{"formula": "Ag2CdTiS4", "sg": "Pmn21", "case": "(110) surface", "xc": "r2SCAN+rVV10", "surface formation energy [J/m²]": 0.39}
{"formula": "CuAg₄I₅", "sg": "P1̄, no. 2", "xc": "r2SCAN+rVV10", "magnetic moment per atom [μB/atom]": 0.00}